Computed values

At the PBE0-D3(BJ)//ωB97X-D3(BJ) level, the gas-phase dissociative electron attachment e⁻ + RhClBr → RhBr + Cl⁻ (remark: not checked against measurements) shows a thermochemical threshold E<sub>th</sub>(0 K) of -0.37 eV.
According to PBE0-D3(BJ)//ωB97X-D3(BJ), the gas-phase ion-pair formation e⁻ + SiO(OH)2 → SiO(OH)⁺ + OH⁻ + e⁻ (remark: not checked against measurements) has a thermochemical threshold E<sub>th</sub>(0 K) of 12.90 eV.
At the r2SCAN-D4//ωB97X-D3(BJ) level, the gas-phase dissociative electron attachment e⁻ + AlMe2(CH2tBu) → AlMe(CH2tBu) + CH3⁻ (remark: not checked against measurements) shows a thermochemical threshold E<sub>th</sub>(0 K) of 3.36 eV.
At the CCSD(T)//ωB97X-D3(BJ) level, the gas-phase EI fragmentation NCl<sub>2</sub>Br + e⁻ → [NClBr]⁺ + Cl + 2e⁻ (remark: not checked against measurements) shows a thermochemical threshold E<sub>th</sub>(0 K) of 11.27 eV.
According to r2SCAN-D4//ωB97X-D3(BJ), Cl atom elimination from RuH<sub>2</sub>Cl upon gas-phase electron capture to leave the RuH<sub>2</sub>⁻ anion (remark: not checked against measurements; a species has a lower, rearranged form) has a thermochemical threshold E<sub>th</sub>(0 K) of 2.71 eV.
At the PBE0-D3(BJ)//ωB97X-D3(BJ) level, the gas-phase ion-pair formation e⁻ + In(CH2Ph)Cl2 → In(CH2Ph)Cl⁺ + Cl⁻ + e⁻ (remark: not checked against measurements) shows a thermochemical threshold E<sub>th</sub>(0 K) of 6.97 eV.
According to B2GP-PLYP-D3(BJ)//ωB97X-D3(BJ), the gas-phase dissociative ionization e⁻ + SnCl4(NCMe) → SnCl4 + MeCN⁺ + 2 e⁻ (NCMe: acetonitrile) (remark: not checked against measurements) has a thermochemical threshold E<sub>th</sub>(0 K) of 12.39 eV.
According to ωB97M-V//ωB97X-D3(BJ), the gas-phase dissociative electron attachment e⁻ + InH2(iPr) → InH(iPr)⁻ + H (remark: not checked against measurements) has a thermochemical threshold E<sub>th</sub>(0 K) of 1.66 eV.
According to ωB97M-V//ωB97X-D3(BJ), the process BH<sub>2</sub>(SiH<sub>3</sub>)(g) + e⁻ → BH(SiH<sub>3</sub>)(g) + H⁺(g) + 2e⁻ (remark: not checked against measurements) has a thermochemical threshold E<sub>th</sub>(0 K) of 17.79 eV.
According to CCSD(T)//ωB97X-D3(BJ), the gas-phase reaction e + SiCl<sub>2</sub>(OSiH<sub>3</sub>) → SiCl<sub>2</sub> + SiH<sub>3</sub>O⁺ + 2e with rearrangement of the cation (remark: not checked against measurements) has a thermochemical threshold E<sub>th</sub>(0 K) of 9.99 eV.
At the PBE0-D3(BJ)//ωB97X-D3(BJ) level, the gas-phase dissociative ionization e⁻ + InMe(acac) → InMe + acac⁺ (rearranged) + 2 e⁻ (acac: acetylacetonato) (remark: not checked against measurements) shows a thermochemical threshold E<sub>th</sub>(0 K) of 10.75 eV.
According to ωB97M-V//ωB97X-D3(BJ), the gas-phase dissociative electron attachment e⁻ + BMeF2 → BMeF + F⁻ (remark: not checked against measurements) has a thermochemical threshold E<sub>th</sub>(0 K) of 4.10 eV.
At the CCSD(T)//ωB97X-D3(BJ) level, the I⁻ + AsO⁺ ion-pair channel of gas-phase AsOI under electron impact (remark: not checked against measurements) shows a thermochemical threshold E<sub>th</sub>(0 K) of 7.43 eV.
At the CCSD(T)//ωB97X-D3(BJ) level, the gas-phase dissociative ionization e⁻ + MoCl3(OMe) → MoCl3⁺ + OCH3 + 2 e⁻ (remark: not checked against measurements) shows a thermochemical threshold E<sub>th</sub>(0 K) of 12.33 eV.
At the ωB97M-V//ωB97X-D3(BJ) level, the gas-phase dissociative electron attachment e⁻ + Mo(O)Et → MoO + C2H5⁻ (remark: not checked against measurements) shows a thermochemical threshold E<sub>th</sub>(0 K) of 2.95 eV.
At the PBE0-D3(BJ)//ωB97X-D3(BJ) level, the gas-phase dissociative electron attachment e⁻ + B(NMe2) → B⁻ + NMe2 (remark: not checked against measurements) shows a thermochemical threshold E<sub>th</sub>(0 K) of 4.64 eV.